First-principles data

r2SCAN ΔSCF on r2SCAN+rVV10 geometries predicts that a C atom (in a molecule with no bond to the surface; bonded to 2 H and 2 C; 2.4 Å above the adsorbate-free surface's top heavy atom) of intact adsorbed Ru(EtCp)2 on amorphous Si₃N₄ slab terminated by NH₂ (4.3 nm⁻²) and NH (4.3 nm⁻²) (surface coverage 0.86 nm⁻²) (remark: not checked against measurements; one small patch, and a learned potential made the glass; the surface is metastable, as it has a lower form) has a core-level C 1s binding-energy shift (relative to C bonded to 2 H and 2 C in gaseous Ru(EtCp)2) of -0.89 eV, an initial-state part of the C 1s shift (relative to C bonded to 2 H and 2 C in gaseous Ru(EtCp)2) of -0.11 eV and a final-state (screening) part of the C 1s shift (relative to C bonded to 2 H and 2 C in gaseous Ru(EtCp)2) of -0.78 eV. PBEsol on HSE06 geometries gives O_N–C_N in w-aluminium nitride (charge +1, spin 1/2, about C1 symmetry, nucleus: O with 4 Al at 1.93 to 1.96 Å, part of the defect, 3.13 Å from the atom with the most spin) a ¹⁷O Fermi contact term of 1.73 MHz, an electron–nuclear dipolar coupling constant T for ¹⁷O (A∥ = A_iso + 2T) of -0.08 MHz and a Voronoi atomic spin population ρ of -0.002 electrons. HSE06 (partly with r2SCAN force constants) + T-matrix and Boltzmann transport gives Au_Zn in zincite (zinc monoxide) (orientationally averaged, 1×10²⁰ cm⁻³ defects in the +1 charge state, Au displaced from the lattice site on relaxation, without phonon–carrier scattering) (remark: the same calculation in r2SCAN missed its lab check on dopants that give free carriers; the defect's scattering is probably a little low) a κ_lat at room temperature with the defect modeled as a pure force-constant perturbation of 40.3 W/mK. harmonic transition-state theory on rev-vdW-DF2 predicts that the dissociation of adsorbed Al(CH₂CHCH₂)(C₂H₅) into adsorbed Al(CH₂CHCH₂) and C₂H₅ on the Al-terminated Ni₂Al₃(101̄1) surface (remark: this method missed its lab check on barriers; the saddle has no imaginary mode on a rigid slab; the barrier may be too low, as DFT didn't follow the whole path) has a log10 of the rate constant of the forward reaction in s⁻¹ at 200 °C of 4.6, a log10 of the rate constant of the forward reaction in s⁻¹ at 300 °C of 6.3, a log10 of the rate constant of the forward reaction in s⁻¹ at 400 °C of 7.4 and a log10 of the reverse reaction rate per site in s⁻¹ at unit coverages and 300 °C of 4.6.